Within HSE06, a Ga vacancy with added 3 H near the interface of amorphous Al$_{2}$O$_{3}$ on amorphous InGaZnO$_{4}$ (distance from interface 1 into the amorphous InGaZnO$_{4}$: 2.2 Å) (remark: one site in one model; an unsure charge correction; the passivant doesn't stay bonded at the defect; the defect moves or rebonds away from this site; its depth differs with its charge; includes a wider rearrangement of the stack; not checked against measurements) is found to have a binding energy of 3 H atoms relative to separate interstitials 4.7 Å into amorphous InGaZnO$_{4}$ (positive if bound), Fermi level at the amorphous InGaZnO$_{4}$ conduction-band edge of 1.29 eV.